DFT results

Q: What does TASK give for AgCoTa [Cmcm, orthorhombic]?
A: The electronic density of states near the Fermi level (within about 0.2 eV) is 0.537 states/eV per atom.

Task: estimate the LDA (VWN) result for IrLaO6Sb [P312, trigonal] (-3% biaxial strain in the (0001) plane).
Answer: electronic density of states near the Fermi level (within about 0.2 eV) 0.641 states/eV per atom, electron spin polarization in an energy window around EF -65.42 % and largest atomic spin magnetic moment 0.499 μ_B

Q: What does r2SCAN give for Cu4Zn5 [I4/mmm, tetragonal] (+2% biaxial strain in the (001) plane, other dimensions held)?
A: The electronic density of states near the Fermi level (within about 0.2 eV) is 0.216 states/eV per atom and the ⟨σ∥⟩ (tension positive) is 4.697 GPa.

Task: estimate the TM result for BaHgSb2 [P4/nmm, tetragonal] (remark: doubtful).
Answer: electronic density of states near the Fermi level (within about 0.2 eV) 0.199 states/eV per atom

Q: What does r2SCAN give for Ba2CuO3 [Immm, orthorhombic] (-2.4% biaxial strain in the (001) plane, other dimensions held)?
A: The electronic density of states near the Fermi level (within about 0.2 eV) is 0.114 states/eV per atom, the strain energy is 14.55 meV/atom and the ⟨σ∥⟩ (tension positive) is -5.672 GPa.

Task: estimate the PBEsol result for Ti2BN [Cmcm] (+1.5% uniaxial strain along [010]).
Answer: electronic density of states near the Fermi level (within about 0.2 eV) 0.370 states/eV per atom, strain energy 2.168 meV/atom and uniaxial stress (tension positive) 4.768 GPa

Q: What does r2SCAN give for CsIn2P [I4_1/amd, tetragonal]?
A: The electronic density of states near the Fermi level (within about 0.2 eV) is 0.665 states/eV per atom.

Q: What does r2SCAN give for CrB-type niobium monoboride (+1% biaxial strain in the (010) plane)?
A: The electronic density of states near the Fermi level (within about 0.2 eV) is 0.228 states/eV per atom, the mean Fermi speed is 5.978 10⁵ m/s, the strain energy is 4.313 meV/atom and the ⟨σ∥⟩ (tension positive) is 6.102 GPa.

Task: estimate the v2-sregTM result for rutile-type tantalum(IV) oxide (+1.5% uniaxial strain along [100]).
Answer: electronic density of states near the Fermi level (within about 0.2 eV) 0.374 states/eV per atom

Q: What does PBEsol give for CuGe2La2Ni [P-6m2, hexagonal]?
A: The electronic density of states near the Fermi level (within about 0.2 eV) is 0.658 states/eV per atom.

Task: estimate the PBEsol result for CaIrO3-type diiron trioxide (+2.4% biaxial strain in the (010) plane, other dimensions held).
Answer: electronic density of states near the Fermi level (within about 0.2 eV) 0.961 states/eV per atom, electron spin polarization in an energy window around EF -97.87 % and largest atomic spin magnetic moment 3.728 μ_B
In the lab, unstrained Fe2O3 (α, corundum, R-3c) shows an ordered moment of 5 μB (for Fe).

Q: What does rev-vdW-DF2 give for PtSe2Te2Ti [P3m1, trigonal] (+1.5% uniaxial strain along [1-100])?
A: The electronic density of states near the Fermi level (within about 0.2 eV) is 0.469 states/eV per atom, the strain energy is 1.410 meV/atom and the uniaxial stress (tension positive) is 1.204 GPa.

Q: What does r2SCAN give for SrCaPd2In4Si2 [C2]?
A: The electronic density of states near the Fermi level (within about 0.2 eV) is 0.259 states/eV per atom.

Q: What does HSE06 give for Cu2MnRh5 [I4/mmm, tetragonal]?
A: The electronic density of states near the Fermi level (within about 0.2 eV) is 0.653 states/eV per atom, the electron spin polarization in an energy window around EF is 26.76 % and the largest atomic spin magnetic moment is 4.079 μ_B.

Task: estimate the LDA result for Cu2GaNi3 [Cmmm, orthorhombic] (+1% uniaxial strain along [001]).
Answer: electronic density of states near the Fermi level (within about 0.2 eV) 0.580 states/eV per atom

Task: estimate the r2SCAN result for Co2NiAl3 [P4/mmm].
Answer: electronic density of states near the Fermi level (within about 0.2 eV) 0.563 states/eV per atom